First-principles data

compound & space group & system & method & remark & result \\
\hline
LuPb2 & I4/mmm & - & PBEsol+D3(BJ) & - & mean density of states in a window of roughly ±0.2 eV centred on E$_F$ 0.905 states/eV per atom; mean magnitude of the group velocity on the Fermi surface 6.161 10⁵ m/s \\
RbCd$_4$P$_2$Bi & C2/m & - & GGA-PBEsol & - & mean density of states in a window of roughly ±0.4 eV centred on E$_F$ 0.141 states/eV per atom \\
K$_3$Cu$_3$As$_2$ & R-3m & neutral antisite Cu on the As sublattice (Cu$_{As}$), 32-atom supercell, referenced to the pure elements & LDA & doubtful: it includes the strain energy of another functional's geometry & formation enthalpy 3.12 eV \\
InNiSb & F-43m & neutral antisite Sb on the Ni sublattice (Sb$_{Ni}$), 24-atom supercell & PBEsol+DMFT & - & largest persistent d-electron local moment in the paramagnet 0.038 μ_B; maximum equal-time d-shell moment 0.936 μ_B \\
SrAu$_2$Ge$_2$ & P4/nmm & - & GGA-PBEsol & - & lowest optical phonon frequency at Γ (imaginary shown as negative) 32.29 cm⁻¹ \\
CaMg$_5$Sc$_4$ & P4/mmm & Lu-for-Sc substitution (Lu$_{Sc}$) (next to 8 Mg and 6 Sc), substituted fraction x = 1/16 & r²SCAN & - & unit-cell parameter a 3.652 angstrom; c-axis lattice parameter 18.64 angstrom; average bond length at the dopant site (14 nearest neighbors) 3.366 angstrom; relative change in mean atomic volume 0.501 % \\
Ru$_2$CoNiAl$_4$ & P4/mmm & Mn-for-Ru substitution (Mn$_{Ru}$) (site 1 of 2), substituted fraction x = 1/8 & GGA-PBEsol & - & ΔE$_{sub}$ 1.37 eV \\
Sn$_3$Ge$_8$Si & P3m1 & As-for-Ge substitution (As$_{Ge}$) (site 4 of 8), substituted fraction x = 1/24 & PET-OMAD-S (machine-learned potential) & - & ΔE$_{sub}$ 0.00 eV \\
Mg$_4$Ta$_3$TiN$_8$ & R-3m & neutral N vacancy (V$_{N}$) (next to 3 Mg, 2 Ta and 1 Ti), 32-atom supercell & r²SCAN+SOC & - & mean density of states in a window of roughly ±0.4 eV centred on E$_F$ 0.275 states/eV per atom \\
HgGeS & P3m1 & (11-20) surface, 8.9 Å thick film & HSE06 & - & calculated band-gap energy 1.06 eV \\
CdMgZn4Te6 & Cm & - & r²SCAN & - & formation energy from the elements -0.63 eV/atom \\
Y$_3$RhGe$_3$ & P-1 & In-for-Ge substitution (In$_{Ge}$) (next to 1 Ge, 3 Rh and 5 Y), substituted fraction x = 1/12 & r²SCAN & - & ΔE$_{sub}$ 0.95 eV \\
IrNi & R-3m & (10-10) surface, 3.8 Å thick film & r²SCAN & - & mean nearest-neighbour (NN) spacing 2.508 angstrom; separation of the film's two opposite outermost atomic planes 3.092 angstrom; shortest nearest-neighbor distance 2.475 angstrom \\
β-BiNbO$_4$ & - & Au-for-Nb substitution (Au$_{Nb}$) (site 1 of 2), substituted fraction x = 1/4 & BEEF-vdW & doubtful: it includes the strain energy of another functional's geometry & ΔE$_{sub}$ 11.15 eV \\
Lu5Ir2 & C2/c & - & HISS & - & mean density of states in a window of roughly ±0.4 eV centred on E$_F$ 0.628 states/eV per atom \\
CdHgZn$_2$Se$_4$ & Pmm2 & Li-for-Hg substitution (Li$_{Hg}$), substituted fraction x = 1/4 & PBEsol+D3 & doubtful: it includes the strain energy of another functional's geometry & ΔE$_{sub}$ -1.07 eV \\